Simulation summary

r2SCAN-D4/SMD//B3LYP-D4 predicts that the aqueous cleavage of the Si-C bond of Si(OH)F2-CH3 (a cluster model of a low-k organosilicate) by OH⁻ with N(CH3)4⁺ (3 further explicit waters, etchant at 1 mol/L, its parts already together, associative path) (remark: this method missed its lab check) has an activation free energy at 25 °C (largest rise from the reactants or any earlier minimum) of 131.8 kJ/mol and a log10 k (Eyring, per bond, k in s⁻¹, 25 °C, 1 M preassociated etchant) of -10.3. ωB97M-V/C-PCM//B3LYP-D4 predicts that the aqueous oxidation of the Ge-Ge bond of GeH2-Ge on an edge of a ten-atom cage cut from germanium and capped with H, as on a (100) face (a cluster model of germanium) by H2O2 (one-step oxidation pathway at c$_{etchant}$ = 1 M, model with 3 additional explicit H₂O) (remark: this method missed its lab check; B3LYP-D4 and ωB97M-V disagree, so the saddle may be misplaced; probably too high, as this functional overestimates saddles with a long O-O bond; ωB97M-V's barriers for Ge and SiGe are far above those from measured etch rates) has an activation free energy at 25 °C (largest rise from the reactants or any earlier minimum) of 179.8 kJ/mol and a base-10 logarithm of the per-bond Eyring rate in s⁻¹ at 25 °C and an etchant concentration of 1 mol L⁻¹ of -18.7. ωB97M-V/C-PCM//B3LYP-D4 predicts that the Si-O bond-breaking step in wet etching of low-k SiCOH (modeled by the Si(CH$_{3}$)(OH)$_{2}$-OSiH$_{3}$ cluster) by aqueous OH⁻ (with 4 extra explicit water molecules and 1 M etchant, via an associative route) (remark: this method missed its lab check) has an activation free energy at 25 °C (largest rise from the reactants or any earlier minimum) of 59.3 kJ/mol and a base-10 logarithm of the per-bond Eyring rate in s⁻¹ at 25 °C and an etchant concentration of 1 mol L⁻¹ of 2.4. PBE0-D3(BJ)/SMD//B3LYP-D4 gives the aqueous cleavage of the Ge-Ge bond of Ge(GeH3)(OH)2-GeH3 (a cluster model of germanium) by water (1 further explicit water, in pure water, direct path with no adduct) (remark: this method missed its lab check; ωB97M-V's barriers for Ge and SiGe are far above those from measured etch rates) an activation free energy at 25 °C (largest rise from the reactants or any earlier minimum) of 152.0 kJ/mol and a per-bond log10 TST rate (rate in s⁻¹) in water alone at T = 25 °C of -13.8. PBE0-D3(BJ)/SMD//B3LYP-D4 predicts that the reaction of NH$_{2}$O⁻ with GeH(GeH$_{3}$)$_{2}$-H (a germanium cluster model) in water that breaks the Ge–H bond (with 3 extra explicit water molecules and 1 M etchant, via an associative route) (remark: this method missed its lab check; ωB97M-V's barriers for Ge and SiGe are far above those from measured etch rates) has an activation free energy at 25 °C (largest rise from the reactants or any earlier minimum) of 117.6 kJ/mol and a base-10 logarithm of the per-bond Eyring rate in s⁻¹ at 25 °C and an etchant concentration of 1 mol L⁻¹ of -7.8. ωB97M-V/SMD//B3LYP-D4 gives the oxidation of the Si-C linkage of the cluster Si(OSiH$_{3}$)$_{2}$(OH)-CH$_{3}$, modelling a low-dielectric-constant organosilicate, by aqueous H$_{2}$O$_{2}$ in the presence of F⁻ (3 additional explicit water molecules, 1 M preassociated etchant, stepwise oxidation) (remark: this method missed its lab check; probably too high, as this functional overestimates saddles with a long O-O bond) an activation free energy at 25 °C (largest rise from the reactants or any earlier minimum) of 162.5 kJ/mol and a log10 k (Eyring, per bond, k in s⁻¹, 25 °C, 1 M preassociated etchant) of -15.7. LC-ωPBE-D3(BJ)/SMD//B3LYP-D4 predicts that the cleavage of the Zr–O bond by aqueous OH⁻ in the Zr(OH)$_{3}$-OZr(OH)$_{3}$ cluster model of ZrO$_{2}$ (reactants plus 2 explicit H2O, etchant conc. 1 M, hydrolysis route) (remark: this method missed its lab check; the metal has fewer neighbors than in many solids, so may react far more easily than its film; the metal may hold too few waters; ωB97M-V's barriers on metals are below measured ones; forms with a further bridge, which can be much lower, were left out) has an activation free energy at 25 °C (largest rise from the reactants or any earlier minimum) of 47.4 kJ/mol and a base-10 logarithm of the per-bond Eyring rate in s⁻¹ at 25 °C and an etchant concentration of 1 mol L⁻¹ of 4.5. r2SCAN-D4/SMD//B3LYP-D4 gives the cleavage of the Si-N bond of Si(NH$_{2}$)$_{3}$-N(SiH$_{3}$)$_{2}$, a silicon nitride model cluster, by H₂O with acetic acid assistance in water (with 3 extra explicit water molecules and 1 M etchant, via an associative route) (remark: this method missed its lab check; probably overstates the barrier, as another protonated group would leave first; ωB97M-V's Si-N barriers are far below those from measured etch rates) a ΔG‡(25 °C, largest rise from reactants or any earlier minimum, incl. off-path) of 59.3 kJ/mol and a base-10 logarithm of the per-bond Eyring rate in s⁻¹ at 25 °C and an etchant concentration of 1 mol L⁻¹ of 2.4. r2SCAN-D4/SMD//B3LYP-D4 gives the aqueous cleavage of the Si-Ge bond of SiH-Ge at a corner of a ten-atom cage cut from silicon and capped with H, as on a (111) face, with Si elsewhere (a cluster model of SiGe) by HF (3 additional explicit water molecules, 1 M etchant, direct pathway without an adduct, not the lowest path found) (remark: this method missed its lab check; ωB97M-V's barriers for Ge and SiGe are far above those from measured etch rates) an activation free energy at 25 °C (largest rise from the reactants or any earlier minimum) of 109.4 kJ/mol. r2SCAN-D4/SMD//B3LYP-D4 gives the Si(NH$_{2}$)$_{3}$-NH$_{2}$ + H2O reaction in aqueous solution (Si–N cleavage, silicon nitride cluster model) (2 additional explicit water molecules, pure water, associative mechanism) (remark: this method missed its lab check; ωB97M-V's Si-N barriers are far below those from measured etch rates) an activation free energy at 25 °C (largest rise from the reactants or any earlier minimum) of 67.9 kJ/mol and a per-bond log10 TST rate (rate in s⁻¹) in water alone at T = 25 °C of 0.9. ωB97M-V/C-PCM//B3LYP-D4 predicts that the aqueous cleavage of the Ga-N bond of GaCl2(H2O)-NHGa(OH)2(H2O) (a cluster model of GaN) by HF2⁻ (3 further explicit waters, etchant at 1 mol/L, a path on which the metal first binds the new group) (remark: this method missed its lab check; the metal has fewer neighbors than in many solids, so may react far more easily than its film; the metal may hold too few waters; ωB97M-V's barriers on metals are below measured ones; forms with a further bridge, which can be much lower, were left out) has an activation free energy at 25 °C (largest rise from the reactants or any earlier minimum) of 42.9 kJ/mol and a base-10 logarithm of the per-bond Eyring rate in s⁻¹ at 25 °C and an etchant concentration of 1 mol L⁻¹ of 5.3. ωB97M-V/SMD//B3LYP-D4 gives the SiH$_{2}$(GeH$_{3}$)-H cluster modelling SiGe, with its Si-H bond oxidized by H$_{2}$O$_{2}$ + F⁻ in aqueous solution (3 additional explicit water molecules, 1 M preassociated etchant, stepwise oxidation) (remark: this method missed its lab check) an activation free energy at 25 °C (largest rise from the reactants or any earlier minimum) of 130.5 kJ/mol and a log10 k (Eyring, per bond, k in s⁻¹, 25 °C, 1 M preassociated etchant) of -10.1.